First-principles data

| formula | space group | case | method | heat of formation [eV per atom] |
|---|---|---|---|---|
| ordered Mg0.5Cd0.5Cl2 | C2/m, #12 | 2D sheet, 1 layer | PBE+D3(BJ) | -1.53 |
| Al6As5P | P31m, #157 | - | PBE | -0.50 |